First-principles data

According to HSE06 ΔSCF on r2SCAN+rVV10 geometries, a Cl atom (in ClH3NSi; bonded to Si) of the adsorbed product of the step O-SiHCl2* + NH3 → O-SiHCl(NH2)* + HCl (earlier: SiHCl3 binds at O-H and loses Cl as HCl) on (101) surface of α-cristobalite SiO$_2$ with a single-silanol density of 4.9 nm⁻² (adsorbed at a surface density of 0.61 × 10¹⁴ per cm²) (remark: its lab check passed, but had no case like this; the product may have lower forms) has a binding energy E$_b$ of the chlorine 2p3/2 level with respect to the vacuum level of the surface without adsorbates (calibrated to one measured line) of 206.00 eV.

According to PBEsol ΔSCF on r2SCAN+rVV10 geometries, a Cl atom (in Cl3Si; bonded to Si, and to Zn of the surface; Cl-Si 2.17 Å, Cl-surface Zn 2.42 Å) of the adsorbed product of the step Si2Cl6 → SiCl3* + SiCl3* (SiCl3 = trichlorosilyl) on clean wurtzite ZnO(10$\bar{1}$0) (adsorbed at a surface density of 0.75 × 10¹⁴ per cm²) (remark: its lab check passed, but had no case like this; the product may have lower forms) has a binding energy E$_b$ of the chlorine 2p3/2 level with respect to the vacuum level of the surface without adsorbates (calibrated to one measured line) of 204.82 eV.

According to RPBE ΔSCF on r2SCAN+rVV10 geometries, a Cl atom (in AlCl2; bonded to Al; one of 2 alike) of reacted AlMeCl2 (split into AlCl2 (on Co) and CH3 (on Si)) on clean CoSi$_2$(111) with the surface stacking sequence Si/Co/Si (adsorbed at a surface density of 0.91 × 10¹⁴ per cm²) (remark: its lab check passed, but had no case like this; other products may be lower) has an E$_B$(Cl 2p3/2) (E$_F$ = 0, calibrated to one experimental line) of 198.31 eV.

At the r2SCAN ΔSCF on r2SCAN+rVV10 geometries level, a Cl atom (bonded to W) of intact adsorbed WOCl4 on clean TiN(100) surface (adsorbed at a surface density of 0.86 × 10¹⁴ per cm²) (remark: its lab check passed, but had no case like this; a charge-transfer final state, so the main line may lie higher) shows an E$_B$(Cl 2p3/2) (E$_F$ = 0, calibrated to one experimental line) of 197.88 eV.

At the HSE06 ΔSCF on HSE06+D3(BJ) geometries level, an added Cl atom (bonded to 1 Hf at 2.38 Å; 1.2 Å into the amorphous HfO2 from the interface) at an O dangling bond (backed by one Hf) with Cl in place of the O (charge 0; 1.2 Å into the amorphous HfO2 from the interface) in a stack of amorphous HfO2 on monolayer WSe2 (remark: atoms' shifts narrowly missed their lab check; one small model of the interface) shows a Cl 2p3/2 core binding energy relative to E$_V$ of monolayer WSe$_2$, with one-line calibration to experiment of 197.08 eV.

At the HSE06 ΔSCF on r2SCAN+rVV10 geometries level, a Cl atom (bonded to Si) of intact adsorbed SiCl2 on ($\bar{1}$11)-oriented monoclinic HfO$_2$ after surface hydroxylation (2.3 × 10¹⁴ terminal and 2.3 × 10¹⁴ bridging OH groups/cm²) (adsorbed at a surface density of 0.76 × 10¹⁴ per cm²) (remark: its lab check passed, but had no case like this; at best metastable, as a reacted form is lower) shows a binding energy E$_b$ of the chlorine 2p3/2 level with respect to the vacuum level of the surface without adsorbates (calibrated to one measured line) of 203.74 eV.

At the r2SCAN ΔSCF on r2SCAN+rVV10 geometries level, a Cl atom (bonded to In of the surface) of reacted HCl (split into Cl (on In) and H (on O)) on fluorinated bixbyite In$_2$O$_3$(111) surface (3.4 bridging F/nm²) (adsorbed at a surface density of 0.56 × 10¹⁴ per cm²) (remark: its lab check passed, but had no case like this; other products may be lower) shows a binding energy E$_b$ of the chlorine 2p3/2 level with respect to the vacuum level of the surface without adsorbates (calibrated to one measured line) of 203.92 eV.

At the HSE06 ΔSCF level, an added Cl atom (bonded to 1 Zn at 2.43 Å and 2 In at 2.72 to 2.75 Å; 2.5 Å into the amorphous InGaZnO4 from the interface) at an O vacancy with added Cl (charge +1; 2.5 Å into the amorphous InGaZnO4 from the interface) in a stack of a-SiO$_2$ on a-InGaZnO$_4$ (remark: atoms' shifts narrowly missed their lab check; one small model of the interface; includes a wider rearrangement of the stack) shows a Cl 2p3/2 peak position (binding energy, amorphous InGaZnO$_4$ VBM at zero, calibrated to one experimental peak) of 196.80 eV.